| compound | symmetry | case | functional | remark | result |
|---|---|---|---|---|---|
| Al2 Se2 Te1 | I4<sub>1</sub>md, No. 109 | antisite tellurium on the aluminum sublattice, in the growth environment that most promotes this defect | r²SCAN+rVV10 with HSE06 band edges | further charges may be stable | formation energy at the VBM for charge state -3 7.25 eV |
| rock-salt ZrN | Fm-3m, No. 225 | vacancy-mediated niobium diffusion on the zirconium sublattice | DFT (r2SCAN) | - | ΔE<sub>m</sub> for 3D migration 4.23 eV; highest transition state energy for dopant hopping 4.23 eV |
| As1 Cu1 Eu1(0001) surface | P6<sub>3</sub>/mmc, No. 194 | half a plane of Eu termination above CuAs | DFT (r2SCAN) | - | on-site magnetic moment μ of the outermost Eu atoms 6.90 μ_B |
| Nb2 Pd3 Se8 | Pbam, No. 55 | niobium monovacancy, in the growth environment that most promotes this defect | r²SCAN with HSE06 band edges | - | formation energy at the VBM for charge state +3 2.51 eV; formation energy at the VBM for charge state +1 2.01 eV; formation energy at the VBM for charge state 0 2.53 eV; formation energy at the VBM for charge state -1 3.24 eV; formation energy at the VBM for charge state -2 4.88 eV; formation energy at the VBM for charge state -3 6.07 eV |
| sulvanite Cu3NbTe4 | P-43m | interstitial H, in the growth that favours it most | r²SCAN+rVV10 with HSE06 band edges | - | formation energy with the Fermi level at midgap 1.81 eV |
| α-NaFeO2-type KBiSe<sub>2</sub>(10-14) surface | - | Se termination above KBi | r²SCAN+rVV10 | - | outward displacement of the outermost Se atoms relative to the slab centre -0.05 Å |
| Mn<sub>5</sub>Si<sub>1.5</sub>Ge<sub>1.5</sub> | P6<sub>3</sub>/mcm, No. 193 | random mixed crystal | DFT (r2SCAN) | - | E<sub>mix</sub> 7.1 meV per atom; interaction parameter Ω 0.075 eV per shared site; spin magnetisation per atom 1.82 μB per atom; ρ 6.65 g/cm³; relative volume of mixing ΔV<sub>mix</sub>/V<sub>Vegard</sub> -0.2 % |
| 4H-SiC | P63mc | Sc on Si's site next to vanadium (V, which isn't a vacancy) on Si's site | hybrid DFT (HSE06) | - | binding energy of the complex for Fermi level at the valence band maximum (energy cost of separating the pair) 0.42 eV; binding energy of the complex for Fermi level in the middle of the gap (energy cost of separating the pair) 0.35 eV; binding energy of the complex for Fermi level at the conduction band minimum (energy cost of separating the pair) -0.46 eV; binding energy of the complex for neutral defects (energy cost of separating the pair) 1.45 eV |